formula & symmetry & case & theory & remark & result \\
\hline
Cu2ZnSiTeSe3 & Cm, No. 8 & - & r²SCAN+rVV10 & - & density 5.49 g/cm3; formation energy ΔEcp relative to the most competing phases 28 meV per atom; E_coh 3.56 eV/atom \\
Sr2CuGa & R3m, No. 160 & - & optB86b-vdW & - & density 3.98 g/cm3; formation energy ΔEcp relative to the most competing phases 24 meV per atom; N(EF) 0.82 per eV per atom \\
Fe9ZnGe2 & P4/mmm & - & r2SCAN & - & density 8.18 g/cm3; formation energy ΔEcp relative to the most competing phases 10 meV per atom; E_coh 4.32 eV/atom; N(EF) 0.47 per eV per atom \\
Zr4Cu3 & I4/mmm, No. 139 & (110) slab & r2SCAN & - & E_surf 1.7 J/m² \\
CaBe2Te3 & Cc, No. 9 & - & r2SCAN & - & κph,a (300 K, r2SCAN BTE) 2.36 W m-1 K-1; component of the lattice thermal conductivity tensor along b at 300 K (DFT-r2SCAN, BTE) 2.27 W m-1 K-1; phonon thermal conductivity along the c axis at 300 K from r2SCAN Boltzmann transport calculations 2.97 W m-1 K-1; MFP below which phonons contribute 50% of κ_lat at 300 K (r²SCAN, BTE) 60.7 nm; κL (avg., isotopically pure, 300 K, r2SCAN-BTE) 2.57 W m-1 K-1; four-phonon contribution to the total scattering rate of heat-carrying phonons at 300 K (BTE, r2SCAN) 5.0 % \\
MnAl4 & I4/m, No. 87 & (121) slab & r2SCAN & - & E_vac − EF 4.2 eV \\
BaZrN2 & P4/nmm, No. 129 & - & full matrix elements in PBEsol, on HSE06's bands & - & electron mobility calculated with full electron–phonon matrix elements 95 cm2/V·s; hole mobility calculated with full matrix elements 38 cm2/V·s \\
Cu2HgSiTe3S & Cm, No. 8 & - & r2SCAN & - & κph,a (300 K, r2SCAN BTE) 1.19 W m-1 K-1; component of the lattice thermal conductivity tensor along b at 300 K (DFT-r2SCAN, BTE) 1.19 W m-1 K-1; phonon thermal conductivity along the c axis at 300 K from r2SCAN Boltzmann transport calculations 1.10 W m-1 K-1; MFP below which phonons contribute 50% of κ_lat at 300 K (r²SCAN, BTE) 22.4 nm; κL (avg., isotopically pure, 300 K, r2SCAN-BTE) 1.13 W m-1 K-1; four-phonon contribution to the total scattering rate of heat-carrying phonons at 300 K (BTE, r2SCAN) 22.5 % \\
MgAl2SiN4 & I-42m, No. 121 & temperature: 300 & HSE06 & - & κL,c (300 K, BTE, HSE06) 116.19 W m-1 K-1 \\
PtGeTe & P213, No. 198 & - & HSE06 & - & computed smallest direct gap 0.89 eV \\
MgHgTeSe & R3m, No. 160 & - & r²SCAN+rVV10 & - & κph,a (300 K, r2SCAN BTE) 1.93 W m-1 K-1; component of the lattice thermal conductivity tensor along b at 300 K (DFT-r2SCAN, BTE) 1.93 W m-1 K-1; phonon thermal conductivity along the c axis at 300 K from r2SCAN Boltzmann transport calculations 0.91 W m-1 K-1; MFP below which phonons contribute 50% of κ_lat at 300 K (r²SCAN, BTE) 10.9 nm; κL (avg., isotopically pure, 300 K, r2SCAN-BTE) 1.62 W m-1 K-1; four-phonon contribution to the total scattering rate of heat-carrying phonons at 300 K (BTE, r2SCAN) 36.0 % \\
Be2SnGeAs4 & I-4, No. 82 & temperature: 900, carriers: electrons, doping: 19 & r2SCAN & - & polar optical phonon (POP) fraction of intrinsic electron scattering at 900 K 89 %; 1/τ_POP (electrons, pure crystal, 900 K) 39.7 per ps; n-type electrical conductivity from AMSET at a carrier density of 10¹⁹ cm⁻³ and T = 900 K 100 S/cm; deformation potential Ξ of the conduction band 1.8 eV; high-frequency dielectric constant ε∞ used in the AMSET calculation 11.4; low-frequency dielectric constant used as input to AMSET 12.8 \\
Cd2Ge2AsP3 & C2, No. 5 & (30-1) slab & r2SCAN & - & VBM depth below vacuum 5.3 eV \\
La2CuAg & Amm2, No. 38 & - & r2SCAN & the magnetic order is undecided & largest local moment 0.06 μ_B; net magnetization 0.04 T; magnitude of the spin polarisation of the Fermi-level density of states 8 % \\
CdZn4Te5 & I-4, No. 82 & temperature: 600, bands: hse06, carriers: electrons, doping: 19 & phonons at Γ and the response to a field (r²SCAN) & - & low-frequency dielectric constant used as input to AMSET 10.6; effective phonon energy for polar optical scattering 24 meV \\
SrSn3S4 & R3m, No. 160 & gap: HSE06, wavelength: 589, thickness: 500 & r²SCAN with independent particles and HSE06's gap, where absorption reaches 1 per μm & - & threshold energy hν for an absorption coefficient of 1 per micron 1.51 eV \\
Si3P4 & I-42m, No. 121 & - & r2SCAN & - & high-frequency dielectric constant ε∞ (r2SCAN) 10.98 \\
La3Cu2Ge4 & P-62m & - & r2SCAN & - & compression modulus 84 GPa \\
NaZnP & P4/nmm, No. 129 & - & r2SCAN & - & heat of formation -0.5 eV/atom \\
Ca2LaCuF8 & I4/mmm, No. 139 & (112) slab & r2SCAN & - & E_surf 0.5 J/m² \\
PbDy2Te4 & P2/m & - & HSE06 & 4f levels left out & computed band gap Eg 1.7 eV \\
BaCdAsH & P4/nmm & - & r²SCAN+rVV10 & - & shear modulus 26 GPa; modulus of elasticity in tension 65 GPa \\
Mg2HgN2 & I4/mmm, No. 139 & - & r2SCAN & - & heat of formation -0.4 eV/atom \\
SrLaBi & I4/mmm & - & r²SCAN+rVV10 & - & mean atomic volume 36 Å³/atom \\